Computed values

Task: estimate the transition-state theory on optB88-vdW//r²SCAN+rVV10 (no better than guessing on published processes) result for the initial uptake of RuO4 after the inhibitor 1,2,4-triazole (100 Pa; a full layer wherever it stays) on bare Ru(0001) versus methylated amorphous SiO₂ (a model of SiOCH), with 2.8 Si-CH₃ and 1.4 OH per nm² (precursor partial pressure 10 Pa) (remark: r2SCAN+rVV10 missed its lab check on sticking probabilities; first steps on ideal surfaces, not a film's selectivity; one patch of a glass that a learned potential made; the slab may have a lower form; this approach missed its lab check on selectivity; uptake on Ru(0001) may be too high; uptake on SiOCH may be too low).
Answer: log10 of the ratio of the uptake rate on Ru(0001) to that on SiOCH at 150 °C 12.0, log10 of the ratio of the uptake rate on Ru(0001) to that on SiOCH at 250 °C 10.5 and log10 of the ratio of the uptake rate on Ru(0001) to that on SiOCH at 350 °C 9.5